First-principles data

crystal & symmetry & case & method & result \\
\hline
BN & Fmm2, #42 & +1.2% [100] uniaxial strain & GFN1-xTB (tight binding) & strain energy per atom 3.134 meV per atom; longitudinal stress in uniaxial tension (+) or compression (−) 8.962 GPa \\
MnFeSSe & R3m, #160 & under biaxial strain of +2.4% in the (10-10) plane, other dimensions fixed & MACE-MPA-0 (machine-learned potential) & strain energy per atom 9.452 meV per atom; average in-plane stress (tensile positive) 3.500 GPa \\
GeSi₃O₈ & P3, #143 & under biaxial strain of -1.2% in the (0001) plane & AM05 & strain energy per atom 1.069 meV per atom; average in-plane stress (tensile positive) -0.962 GPa \\
Hf3TiN4 & R-3m & +1.6% biaxial strain in the (10-10) plane & PET-MAD-S 1.6 (machine-learned potential) & strain energy per atom 7.290 meV per atom; average in-plane stress (tensile positive) 6.485 GPa \\
SnSi₂C₃ & P3m1, #156 & under biaxial strain of -2% in the (0001) plane & PET-OMAD-S (machine-learned potential) & strain energy per atom 13.33 meV per atom; average in-plane stress (tensile positive) -8.934 GPa \\
Al₅Cu₂NiCo₂ & P4mm, #99 & under biaxial strain of -1.5% in the (001) plane & SevenNet-l3i5 (machine-learned potential) & strain energy per atom 1.823 meV per atom; average in-plane stress (tensile positive) -1.607 GPa \\
Ni₃Pd & Cmmm, #65 & under biaxial strain of -3.6% in the (100) plane, other dimensions fixed & MACE-MPA-0 (machine-learned potential) & strain energy per atom 51.90 meV per atom; average in-plane stress (tensile positive) -21.05 GPa \\
W₂CaBaO₈ & I-4, #82 & under biaxial strain of -1.5% in the (001) plane & LDA & strain energy per atom 3.051 meV per atom; average in-plane stress (tensile positive) -2.370 GPa \\
Co₆WTa & P4/mmm, #123 & under biaxial strain of -1.2% in the (001) plane & EAM (force field) & strain energy per atom 0.820 meV per atom; average in-plane stress (tensile positive) -0.996 GPa \\
Ge₅Si & Imm2, #44 & under biaxial strain of -0.5% in the (001) plane & optB88-vdW & strain energy per atom 0.421 meV per atom; average in-plane stress (tensile positive) -0.579 GPa \\
GeSiO₄ & Cc, #9 & under biaxial strain of -1% in the (100) plane & revTPSS & strain energy per atom 0.606 meV per atom; average in-plane stress (tensile positive) -0.288 GPa \\
SnO & - & ultrathin sheet, in-plane ε_xx = ε_yy = +2% & PBE & strain energy per atom 5.478 meV per atom; mean normal membrane stress (tension positive) 1.352 N/m \\
BiSbSeTe2 & C2/m & +0.8% biaxial strain in the (100) plane & PET-OMAD-S+D3(BJ) (machine-learned potential) & strain energy per atom 0.536 meV per atom; average in-plane stress (tensile positive) 0.375 GPa \\
Li4CaN2 & I41/amd & -1.2% biaxial strain in the (001) plane & SevenNet-l3i5 (machine-learned potential) & strain energy per atom 1.595 meV per atom; average in-plane stress (tensile positive) -1.678 GPa \\
HfPtSi & Pnma & +1.5% biaxial strain in the (001) plane & r²SCAN & strain energy per atom 7.752 meV per atom; average in-plane stress (tensile positive) 5.096 GPa \\
Zr₂BaSrO₆ & P4/mmm, #123 & [001], [100] shear strain component = +4.5% & PET-MAD-S 1.6 (machine-learned potential) & strain energy per atom 7.214 meV per atom; shear stress τ 3.550 GPa \\
beta-Sn & I41/amd & +1% biaxial strain in the (001) plane & GFN1-xTB (tight binding) & strain energy per atom 3.483 meV per atom; average in-plane stress (tensile positive) 2.535 GPa \\
TaBiBa₂O₆ & Pmm2, #25 & under biaxial strain of +4.5% in the (001) plane & PBE & strain energy per atom 15.01 meV per atom; average in-plane stress (tensile positive) 2.718 GPa \\
AlMn₂B₂ MAB phase & Cmmm, #65 & -0.5% [100] uniaxial strain & PET-OMat-S (machine-learned potential) & strain energy per atom 0.272 meV per atom; longitudinal stress in uniaxial tension (+) or compression (−) -1.940 GPa \\
ScMn6Sn3Si3 & P-6m2 & +2.4% biaxial strain in the (0001) plane, other dimensions held & PET-OMat-S (machine-learned potential) & strain energy per atom 15.15 meV per atom; average in-plane stress (tensile positive) 6.167 GPa \\
Ti₄CN & I-4m2, #119 & -2% [100] uniaxial strain & PET-MAD-S 1.6 (machine-learned potential) & strain energy per atom 5.781 meV per atom; longitudinal stress in uniaxial tension (+) or compression (−) -7.130 GPa \\
Sn₃GeSi₂N₈ & Pm, #6 & under biaxial strain of +1% in the (001) plane & PBEsol & strain energy per atom 1.451 meV per atom; average in-plane stress (tensile positive) 1.880 GPa \\
Ge₃Si₅ & Cmm2, #35 & +1.6% [010] uniaxial strain & GFN1-xTB (tight binding) & strain energy per atom 1.912 meV per atom; longitudinal stress in uniaxial tension (+) or compression (−) 1.666 GPa \\
Zr₃HfO₈ & Pmm2, #25 & under biaxial strain of +3% in the (010) plane, other dimensions fixed & PBE & strain energy per atom 19.63 meV per atom; average in-plane stress (tensile positive) 8.191 GPa \\